First-principles data

At the binary-encounter-Bethe (BEB) theory on G0W0 levels//ωB97X-D3(BJ) level, gaseous AlF3(CO) (name: carbonyltrifluoroaluminium) (remark: not checked against measurements) shows a σ_ion (total, electron impact, 200 eV) of 7.46 Å², a σ_ion (total, electron impact, 500 eV) of 4.87 Å² and a σ_ion (total, electron impact, 1000 eV) of 3.09 Å².
At the r2SCAN meta-GGA level, the recoil ejection of F from the surface of hydroxylated monoclinic HfO2(001), with 7.6 bridging OH per nm², then modified (OH replaced by F: 0.9 per nm²) (F recoil perpendicular to and away from the surface, site 0.60 Å below the outermost atom, 2 F–Hf surface bonds, cell area 1.06 nm², 0 K) shows an average F-Hf bond length to the surface before the kick of 2.13 Å, a net Bader charge of the kicked fluorine atom prior to recoil of -0.75 e and a pre-recoil average Bader net charge of the hafnium atoms bonded to it of 2.62 e.
At the HSE06 hybrid DFT level, Zn on Si's site near the interface of pseudomorphic Si0.75Ge0.25 on Si(001) (2.0 Å into the Si from interface 1, at a site bonded to 4 Si) (remark: one site in one model; this method missed its lab check) shows a 0/-1 trap level above the Si0.75Ge0.25 valence band edge of 0.04 eV, a trap level (0/-1) below EC of Si0.75Ge0.25 of 0.87 eV, a (0/-1) charge transition level above the Si VBM of 0.30 eV, a thermodynamic transition level (0/-1), energy below the conduction band minimum of Si of 0.83 eV, a -1/-2 trap level above the Si0.75Ge0.25 valence band edge of 0.41 eV and a trap level (-1/-2) below EC of Si0.75Ge0.25 of 0.51 eV.
According to HSE06 hybrid DFT, Sb on Se's site in free-standing monolayer 1T-SnSe2 (remark: a charge is only barely stable) has a stable charge state at midgap Fermi level of 1 e, a largest stable q (signed) of 1 e and a stable charge state, min. of -1 e.
According to r2SCAN meta-GGA, an O atom (bonded to 1 In and 2 Ga; to 2 In and 1 Ga without the defect; 3.95 Å from the defect) at an O vacancy holding one H (charge +1; as H on metal; the missing O was bonded to 1 In, 2 Ga and 1 Zn; nearest metals Ga at 2.0 Å, Zn at 2.1 Å, In at 2.3 Å, Ga at 2.4 Å and Ga at 3.4 Å) in amorphous In-Ga-Zn oxide (In:Ga:Zn = 2:3:1) (remark: such values missed their lab check; a learned potential made the glass; includes a lasting rearrangement of the glass) has a ¹⁷O quadrupolar coupling constant C_Q of -4.01 MHz and a quadrupolar asymmetry parameter ηQ of 0.88.
At the HSE06 at r2SCAN's lattice level, B on Ga's site next to a vacancy of Ga in wurtzite GaN (space group P63mc) (charge -2, C1 symmetry, local vibrational mode: the highest of 5 found about its light atoms) (remark: the defect has a further local mode, which wasn't calculated) shows a mode frequency (harmonic) of 825 cm⁻¹.
At the HSE06 on r2SCAN geometries level, an H atom (neighbours In at 1.96 Å (which has 5 O), In at 1.96 Å (5 O); nearest O at 2.60 and 2.63 Å) at an O vacancy holding two H (charge 0; as two H on metals; the missing O was bonded to 3 In and 1 Zn; nearest metals In at 2.0 Å, In at 2.1 Å, Zn at 2.5 Å, In at 2.6 Å and Zn at 3.2 Å) in amorphous indium gallium zinc oxide with an atomic ratio of In:Ga:Zn = 2:1:3 (remark: such values missed their lab check, which had only other elements; a learned potential made the glass) shows a nuclear quadrupole coupling constant C_Q of ²H of 0.058 MHz and a quadrupolar asymmetry parameter ηQ of 0.04.
At the r2SCAN-D4//ωB97X-D3(BJ) level, the homogeneous gas-phase protolytic reaction between Al(CH3)ClF and HF producing AlClF2 and CH4 shows an enthalpy change of the reaction at 298 K of -168.1 kJ/mol.